Computed values

Within HSE06, the (110) surface of InVO4 (Cmcm) (ending in half a plane of In over O, from the bulk band edges) is found to have an electron affinity of 3.82 eV.

Within r2SCAN, the (001) face of Ni3SnP4O16 (Pm, #6) (terminated by O over P, O, 2 O and Ni, from the bulk band edges) (remark: The electron affinity lies outside the usual range, so it may be wrong) is found to have an electron affinity of 9.22 eV.

Within HSE06, the (100) surface of Y2MnSe4 (Fd-3m) (ending in half a plane of Mn over Y2Se4, from the bulk band edges) is found to have an electron affinity of 3.93 eV.

Within r²SCAN+rVV10, the (001) surface of MgHg4Te5 (I-4m2) (ending in half a plane of Hg over Te, Hg, Te, Hg, Te and Mg, from the bulk band edges) is found to have an electron affinity of 4.90 eV.

Within HSE06, the (101) face of Bi2Pd4Zr3Sb2 (I-42m, #121) (terminated by Bi over Pd, from the bulk band edges) is found to have an electron affinity of 3.97 eV.

The (101) face of CuLi2O2 (Immm, #71) (terminated by a half layer of Cu over Li, from the bulk band edges) was studied in r2SCAN, where its electron affinity equals 3.47 eV.

Within r2SCAN, the (10-14) face of ordered Mg0.5Cd0.5O (R-3m, #166) (terminated by O over MgCd, from the bulk band edges) is found to have an electron affinity of 3.10 eV.

Within HSE06, the (110) face of ordered ZnGe0.5Si0.5P2 (I-4, #82) (terminated by ZnGeP2 over ZnSiP2, from the bulk band edges) is found to have an electron affinity of 3.89 eV.

The (010) face of VO12S3 (P-1, #2) (terminated by O over O and O, from the bulk band edges) was studied in HSE06, where its electron affinity equals 8.26 eV.

Within HSE06, the (100) face of Sc2SrSe4 (Pnma, #62) (terminated by Sr over Se, from the bulk band edges) is found to have an electron affinity of 2.97 eV.

The (11-20) face of rhombohedral perovskite CrLaO3 (terminated by 2 O over O, from the bulk band edges) was studied in HSE06, where its electron affinity equals 1.85 eV.

Within HSE06, the (321) face of B2 CsCl (terminated by CsCl over CsCl, from the bulk band edges) is found to have an electron affinity of -0.01 eV.

Within HSE06, the (101) surface of KPb2Br5 (I4/mcm) (ending in half a plane of Br over Br and Pb, from the bulk band edges) is found to have an electron affinity of 3.28 eV.

The (101) face of stannite SnZnAg2S4 (terminated by S over Sn, from the bulk band edges) was studied in HSE06, where its electron affinity equals 5.13 eV.

The (001) face of Li2Na2B2O5 (Cmcm, #63) (terminated by a half layer of Na over Li, from the bulk band edges) was studied in r2SCAN, where its electron affinity equals -0.94 eV.

The (001) face of MgBaSi (Pnma, #62) (terminated by Ba over Si, from the bulk band edges) was studied in HSE06, where its electron affinity equals 1.62 eV.